Compound	Space group	Theory	Result
monoclinic copper zinc tin oxide Cu2ZnSnO4	P21	r2SCAN+rVV10	ΔHf -1.28 eV atom⁻¹
hexagonal scandium silicide Sc2Si	P-62m	DFT-r2SCAN	mean atomic volume 20.3 Å3/atom
triclinic copper zinc iron oxide Cu3ZnFe8O16	P1	r2SCAN+U	ΔHf -1.46 eV atom⁻¹
tetragonal iron zirconium oxide FeZrO4	I41/a	r2SCAN+U	net spin moment 0.00 μB/atom